DFT results

GdPdTl intermetallic in P-62m, hexagonal was studied in r²SCAN, where its calculated band gap equals 0.00 eV.

Within r²SCAN, Sr3MoN4 in C2/c is found to have a calculated band gap of 2.35 eV.

C11H11NO6 in P-1 was studied in HSE, where its calculated band gap equals 3.89 eV.

Cs4H2ClF in Imma was studied in HSE, where its calculated band gap equals 4.24 eV.

C20H15FN2O2 in P-1, triclinic was studied in r²SCAN+rVV10, where its calculated band gap equals 2.93 eV.

Within r²SCAN, lanthanum iron boride (La3Fe8B6) in Fmmm, orthorhombic is found to have a calculated band gap of 0.00 eV.

Ca5Bi2 intermetallic in C2/c, monoclinic was studied in HSE, where its calculated band gap equals 0.00 eV.

sodium thallium ruthenium chloride (NaTl2RuCl6) in Fm-3m, cubic was studied in r²SCAN+rVV10, where its calculated band gap equals 0.20 eV.

Pr2ReC2 in Pnma was studied in r²SCAN (remark: 4f levels left out), where its calculated band gap equals 0.00 eV.

Within r²SCAN, CCsF5 in Amm2, orthorhombic is found to have a calculated band gap of 5.13 eV.

lithium calcium protactinium telluride (LiCa2PaTe4) in P2/m, monoclinic was studied in r²SCAN+rVV10, where its calculated band gap equals 0.00 eV.

Within r²SCAN+rVV10, C13H10BrNO2 in P-1 is found to have a calculated band gap of 2.29 eV.

Within r²SCAN, La2YPd4Sn3 in P-4m2 is found to have a calculated band gap of 0.00 eV.

Ca8Rh3Au2 intermetallic in Cmmm, orthorhombic was studied in r²SCAN, where its calculated band gap equals 0.00 eV.

Br2I2In2Sn in C2/m, monoclinic was studied in HSE, where its calculated band gap equals 1.69 eV.

Within HSE, bismuth iron sulfide (Bi4FeS7) in C2/m, monoclinic is found to have a calculated band gap of 1.77 eV.

Within r²SCAN, La12Co6Zn in Im-3 is found to have a calculated band gap of 0.00 eV.

Within HSE, thallium silver indium chloride (TlAg2InCl6) in R3, rhombohedral is found to have a calculated band gap of 3.49 eV.

Zr2Ni2InSb in Pm was studied in HSE, where its calculated band gap equals 0.35 eV.

lithium manganese neptunium sulfide (Li2MnNpS4) in P2/m, monoclinic was studied in HSE, where its calculated band gap equals 1.81 eV.

FeNb2O6 in Pbcn was studied in HSE, where its calculated band gap equals 2.37 eV. Measurements on FeNb2O6 (Pbcn) find a band gap of 2.08 eV (columbite, Fe2+ to Nb5+ charge transfer).

Within r²SCAN, Ca2Rh5B2Sb in P4/mbm is found to have a calculated band gap of 0.00 eV.

Within HSE, Mg(ClO4)2·2H2O in C2/m, monoclinic is found to have a calculated band gap of 7.83 eV.

NiSe2Te2 in C2/m, monoclinic was studied in r²SCAN+rVV10, where its calculated band gap equals 0.00 eV.